Simulation summary

Compound	System	Functional	Remark	Result
In-Ga-Zn oxide (amorphous, 1:3:6 metal atomic ratio)	42 Zn atoms, defect-free, melt-quenched sample 8	HSE06 on r2SCAN geometries	such values missed their lab check; a learned potential made the glass	mean absolute ⁶⁷Zn quadrupolar coupling constant C_Q over all sites 24.3 MHz; magnitude of the ⁶⁷Zn quadrupole coupling constant C_Q averaged over the 3 atoms with 3 O nearest neighbors 54.7 MHz; magnitude of the ⁶⁷Zn quadrupole coupling constant C_Q averaged over the 36 atoms with 4 O nearest neighbors 22.0 MHz; magnitude of the ⁶⁷Zn quadrupole coupling constant C_Q averaged over the 3 atoms with 5 O nearest neighbors 21.7 MHz
amorphous oxide of In and Zn in the atomic ratio 2:1	defect-free	r²SCAN	such values missed their lab check; a learned potential made the glass	mean size of the quadrupole coupling C_Q of ⁶⁷Zn, highest of 8 quenched samples 23.0 MHz; 1σ of the mean absolute ⁶⁷Zn C_Q over 8 quenched samples 1.3 MHz
In-Ga-Zn oxide (amorphous, 1:4:1 metal atomic ratio)	12 Zn atoms, defect-free, melt-quenched sample 3	r²SCAN	such values missed their lab check; a learned potential made the glass	mean absolute ⁶⁷Zn quadrupolar coupling constant C_Q over all sites 23.0 MHz; magnitude of the ⁶⁷Zn quadrupole coupling constant C_Q averaged over the 9 atoms with 4 O nearest neighbors 23.8 MHz; magnitude of the ⁶⁷Zn quadrupole coupling constant C_Q averaged over the 3 atoms with 5 O nearest neighbors 20.5 MHz
amorphous Ga-Zn oxide (Ga:Zn = 1:1)	36 Zn atoms, defect-free, quenched sample 7	r²SCAN	such values missed their lab check; a learned potential made the glass	mean absolute ⁶⁷Zn quadrupolar coupling constant C_Q over all sites 22.2 MHz; magnitude of the ⁶⁷Zn quadrupole coupling constant C_Q averaged over the 30 atoms with 4 O nearest neighbors 23.1 MHz; magnitude of the ⁶⁷Zn quadrupole coupling constant C_Q averaged over the 6 atoms with 5 O nearest neighbors 17.5 MHz